Calculations on Al4B4N4SbAs3 (space group P-6m2) with PBE+D3(BJ) (remark: doubtful: the cell and its end members may not have kept one structure) yield an energy of mixing ΔE_mix (reference states: AlBNAs and AlBNSb, both in space group P-6m2) of 0.403 meV atom⁻¹.